With DFT-HSE06, we obtain for a Sn_As center in ordered AlSb0.75As0.25 (space group P-43m) (an ordered alloy) a distance from the Sn atom to its nearest neighbour, Al (charge 0) of 2.64 Å and a displacement of the Sn atom from the lattice site (charge 0) of 0.08 Å.